At the MACE-MPA-0 (machine-learned potential) level, NaAs (P4/mmm) shows a compression modulus of 42 GPa.